| formula | case | method | remark | C_Q(⁷¹Ga) [MHz] |
|---|---|---|---|---|
| amorphous InGaZnO4 | Ga atom (bonded to 4 O; 3.04 Å from the defect) at interstitial H (charge +1; as a hydroxyl; nearest metals Ga at 2.5 Å, Zn at 2.5 Å, Zn at 2.5 Å, Zn at 2.6 Å and Ga at 3.0 Å) | LAK on r2SCAN geometries | such values missed their lab check; a learned potential made the glass | 20.7 |